DFT results

defect chalcopyrite manganese gallium selenide, gap: HSE06, wavelength: 589, thickness: 500; r2SCAN with independent particles and HSE06's gap, at long wavelengths; static refractive index in the independent-particle approximation: 2.51; long-wavelength birefringence in the independent-particle approximation: 0.010
Ag2SeO4 (space group Fddd), gap: HSE06, wavelength: 589, thickness: 500; r2SCAN with independent particles and HSE06's gap, at long wavelengths; static refractive index in the independent-particle approximation: 1.93; long-wavelength birefringence in the independent-particle approximation: 0.021
Al4Ge2O8(OH)F3 (space group Pc), gap: HSE06, wavelength: 589, thickness: 500; r2SCAN with independent particles and HSE06's gap, at long wavelengths; static refractive index in the independent-particle approximation: 1.64; long-wavelength birefringence in the independent-particle approximation: 0.008
strontium aluminum phosphide (Sr3Al2P4) (space group C2/c), gap: HSE06, wavelength: 589, thickness: 500; r2SCAN with independent particles and HSE06's gap, at long wavelengths; static refractive index in the independent-particle approximation: 2.71; long-wavelength birefringence in the independent-particle approximation: 0.107
wolframite indium tantalate (space group P2/c), gap: G0W0, wavelength: 589, thickness: 500; r2SCAN with independent particles and G0W0's gap, at long wavelengths; static refractive index in the independent-particle approximation: 2.02; long-wavelength birefringence in the independent-particle approximation: 0.060
thallium lanthanum oxide (Tl3LaO6) (space group P21/m), gap: HSE06, wavelength: 589, thickness: 500; r2SCAN with independent particles and HSE06's gap, at long wavelengths; static refractive index in the independent-particle approximation: 2.46; long-wavelength birefringence in the independent-particle approximation: 0.094
cadmium zinc sulfide (Cd2ZnS3) (space group Imm2), gap: HSE06, wavelength: 589, thickness: 500; r2SCAN with independent particles and HSE06's gap, at long wavelengths; static refractive index in the independent-particle approximation: 2.29; long-wavelength birefringence in the independent-particle approximation: 0.015
wakefieldite (yttrium orthovanadate), gap: HSE06, wavelength: 589, thickness: 500; r2SCAN with independent particles and HSE06's gap, at long wavelengths; static refractive index in the independent-particle approximation: 2.03; long-wavelength birefringence in the independent-particle approximation: 0.167; vs experiment: refractive index = 2.1 (tetragonal, single crystal, average index), size of the birefringence = 0.23 (tetragonal, single crystal, at 589 nm)